DFT results

AM05 predicts that HgCsRbTe in F-43m has an energy of formation of -0.78 eV/atom.

DFT-r2SCAN predicts that AlCdZnNaSe3S in P1 has a mean electron mass of 0.19 m_e.

DFT-PBEsol predicts that CaTiZnGa in F-43m has an elastic constant C12 of 60.01 GPa, an elastic constant C44 of 49.71 GPa, a largest spin moment on one atom of 0.713 μB, a Drude plasma energy (mean over directions) of 3.159 eV, a resistivity times mean free path, ρλ (mean over directions) of 17.18 10⁻¹⁶ Ω m² and a Poisson's ratio (Hill average) of 0.313.

SOGGA11 predicts that Mg2SeTe in R-3m has a bulk modulus of 60 GPa.